Calculations on the band of the O-H stretch of weakly hydrogen-bonded OH bonded to Si (the higher in wavenumber of 2 such; 2 modes per cell) at the reacting site before the step O-H* + SiH2I2 → O-SiH2I* + HI on alpha-cristobalite SiO2 (101) surface carrying 4.9 × 10¹⁴ single silanols/cm² (lateral cell size 1.6 nm²) with PBEsol (remark: not checked against measurements; rough, from few k-points) yield an IR intensity per cell summed over both in-plane directions of 790 km/mol.